{"compound": "Ir2 Pd1 Zn4", "space_group": "I4/mmm", "system": "Pt-on-Pd substitution, site fraction 1/4", "method": "DFT (PBEsol)", "electronic density of states near the Fermi level (within about 0.4 eV) [states/eV per atom]": 0.251}
{"compound": "Mg2 Pt5 Sb1", "space_group": "Pbam", "system": "neutral Sb monovacancy, 32-atom host supercell, chemical potentials taken from the elemental phases", "method": "r2SCAN+SOC", "remark": "doubtful: it includes the strain energy of another functional's geometry", "formation enthalpy [eV]": 1.55}
{"compound": "As1 Sc5 Te5", "space_group": "C2/m", "system": "(1 0 0) surface, thickness t = 18.1 Å", "method": "DFT (PBEsol)", "surface energy [J m-2]": 1.03}
{"compound": "As2 Bi1 La4", "space_group": "P21/m", "system": "Pb-on-As substitution, site fraction 1/8", "method": "BEEF-vdW", "remark": "doubtful: it includes the strain energy of another functional's geometry", "ΔE_sub [eV]": 2.41}
{"compound": "Ge6 S1 Se4 Te1", "space_group": "P1", "system": "neutral Ge monovacancy (site 6 of 6), 24-atom host supercell, chemical potentials taken from the elemental phases", "method": "DFT (r2SCAN)", "remark": "doubtful: it relaxed to a cell whose proportions differ from the given one's by over 8%", "formation enthalpy [eV]": 0.13}
{"compound": "Cr1 Cu3 Pd3", "system": "(0001) thin film, film thickness ~11 Å, plane indexed on the ordered lattice, Ti replacing the outermost Cr atoms", "method": "DFT (PBEsol)", "net magnetic moment μ [μ_B/atom]": 0.30}
{"compound": "Ag1 In1 Se1 Te1", "space_group": "I212121", "method": "DFT (r2SCAN)", "Debye characteristic temperature from elastic data [K]": 165.0}
{"compound": "Ge1 Na2 O4 Zn1", "space_group": "Pc", "system": "neutral Na monovacancy (site 2 of 2), 32-atom supercell", "method": "DFT (r2SCAN)", "mean outward relaxation of the nearest neighbours around the defect [angstrom]": 0.130, "maximum host-atom displacement [angstrom]": 0.201}
{"compound": "Hf1 Pt1 Se6 Zr1", "space_group": "Cm", "system": "Cr-on-Pt substitution, 25% Cr doping", "method": "r2SCAN+rVV10", "remark": "doubtful: the moment doesn't fit the electron count, so bands are partly filled on this k-mesh", "net magnetic moment of the simulation cell (spin only) [Bohr magnetons]": 2.849, "highest spin moment of any atom [Bohr magnetons]": 2.924}
{"compound": "Co1 La1 Ni1", "space_group": "P-6m2", "system": "Au-on-Co substitution, site fraction 1/8", "method": "DFT (PBEsol)", "ΔE_sub [eV]": -1.02}
{"compound": "Ag1 Ge1 La1 Te3", "space_group": "P21/m", "system": "neutral Te antisite on the Ge site, 24-atom host supercell, chemical potentials taken from the elemental phases", "method": "WC", "remark": "doubtful: it includes the strain energy of another functional's geometry", "formation enthalpy [eV]": 1.36}
{"compound": "SrGa2O4 (strontium gallate)", "space_group": "Ama2", "method": "r2SCAN+D3(BJ)-ATM", "computed largest Eg near the Fermi energy [eV]": 3.436, "computed ε(lowest unoccupied) − ε(highest occupied) [eV]": 3.436, "observed": "SrGa2O4 (phase not stated): optical gap = 4.7 eV (optical absorption)"}
{"compound": "L21 ScPd2In", "system": "(1 1 0) surface, thickness t = 6.9 Å", "method": "hybrid DFT (HSE06)", "WF [eV]": 4.16}
{"compound": "Ag1 F6 Fr1 Ge1", "space_group": "P312", "system": "neutral native F interstitial, 27-atom supercell", "method": "DFT (r2SCAN)", "maximum host-atom displacement [angstrom]": 0.919}
{"compound": "C1 Nb1 Sn1 V1", "space_group": "P-6m2", "system": "(11-20) surface, thickness t = 6.3 Å", "method": "DFT (PBEsol)", "WF [eV]": 3.96}
{"compound": "Mg4 Pt2 Y1", "space_group": "P42/mnm", "system": "In-on-Mg substitution, site fraction 1/32", "method": "DFT (PBEsol)", "electronic density of states near the Fermi level (within about 0.4 eV) [states/eV per atom]": 0.521}
{"compound": "Cu2 F8 Zr1", "space_group": "I422", "system": "(1 0 1) surface, thickness t = 14.1 Å", "method": "SevenNet-l3i5 (machine-learned potential)", "surface energy [J m-2]": 0.39}
{"compound": "S7 Se3 Sn4 Ta1", "space_group": "P3m1", "system": "In-on-Sn substitution (site 3 of 4), site fraction 1/12", "method": "DFT (LDA)", "electronic density of states near the Fermi level (within about 0.4 eV) [states/eV per atom]": 0.230}
{"compound": "skutterudite SrRu4Sb12", "system": "In-on-Sb substitution, site fraction 1/24", "method": "DFT (r2SCAN)", "a-axis lattice constant [angstrom]": 9.378, "relative change in volume per atom [%]": 0.712}
{"compound": "Au1 Mg3 Zn2", "space_group": "P4/mmm", "system": "(1 1 0) surface, thickness t = 4.7 Å", "method": "DFT (PBEsol)", "remark": "doubtful", "electronic density of states near the Fermi level (within about 0.2 eV) [states/eV per atom]": 0.414}
{"compound": "Ti3W3Al2", "space_group": "R32", "method": "hybrid DFT (HSE06)", "electronic density of states near the Fermi level (within about 0.4 eV) [states/eV per atom]": 0.663}
{"compound": "delafossite silver indium oxide", "system": "Pd-on-In substitution, site fraction 1/7", "method": "r2SCAN+D3(BJ)-ATM", "ΔE_sub [eV]": 3.93}
{"compound": "Al1 Co2 Ta1", "space_group": "Fm-3m", "system": "Li-on-Al substitution, site fraction 1/8", "method": "DFT (PBEsol)", "electronic density of states near the Fermi level (within about 0.4 eV) [states/eV per atom]": 0.547, "spin polarization near the Fermi level [%]": 16.47, "net magnetic moment of the simulation cell (spin only) [Bohr magnetons]": 13.69, "highest spin moment of any atom [Bohr magnetons]": 0.912}
{"compound": "Br5 Cs1 Mg1 Rb2", "space_group": "Immm", "system": "(1 0 0) surface, thickness t = 7.9 Å", "method": "HISS", "remark": "doubtful: it includes the strain energy of another functional's geometry", "surface energy [J m-2]": 0.19}
{"compound": "B2 rhodium aluminide", "space_group": "Pm-3m", "system": "Re-on-Rh substitution, site fraction 1/16", "method": "DFT (PBEsol)", "electronic density of states near the Fermi level (within about 0.4 eV) [states/eV per atom]": 0.230}
{"compound": "Au2 Ca2 Ga1 Mg3", "space_group": "Cm", "system": "(0 1 0) surface, thickness t = 6.5 Å", "method": "hybrid DFT (HSE06)", "remark": "doubtful: it includes the strain energy of another functional's geometry", "surface energy [J m-2]": 0.87}
{"compound": "Bi1 In1 O1 Sc4", "space_group": "P21/m", "system": "neutral Sc monovacancy (site 3 of 3), 28-atom host supercell, chemical potentials taken from the elemental phases", "method": "hybrid DFT (HSE06)", "remark": "doubtful: it includes the strain energy of another functional's geometry", "formation enthalpy [eV]": 0.52}
{"compound": "Cs1 O8 Rb1 Se2 Sr1", "space_group": "R3m", "method": "DFT (r2SCAN)", "E_f [eV atom⁻¹]": -1.71}
{"compound": "Be1 C1 N2", "space_group": "I-4m2", "system": "(1 0 0) surface, thickness t = 5.9 Å", "method": "hybrid DFT (HSE06)", "surface energy [J m-2]": 0.42}
{"compound": "hcp cobalt metal", "space_group": "P63/mmc", "system": "Sn on a lattice site, site fraction 1/36", "method": "DFT (r2SCAN)", "remark": "doubtful", "net magnetic moment of the simulation cell (spin only) [Bohr magnetons]": 60.61}
{"compound": "cupric molybdate-III", "system": "(0 0 1) surface, thickness t = 11.6 Å", "method": "hybrid DFT (HSE06)", "remark": "not the ground state", "computed band gap [eV]": 2.80}
{"compound": "La2 Ni2 Sn1", "space_group": "P4/mbm", "system": "(1 0 0) surface, thickness t = 7.5 Å", "method": "hybrid DFT (HSE06)", "remark": "doubtful: it includes the strain energy of another functional's geometry", "surface energy [J m-2]": 1.12}